First-principles data

Calculations on Hf3ZrMo2Ge4 (Amm2) with optB86b-vdW (remark: doubtful: it includes the strain energy of another functional's geometry) yield a ΔE_mix vs. P4/mbm Hf2MoGe2 and P4/mbm Zr2MoGe2 of -0.179 meV/atom.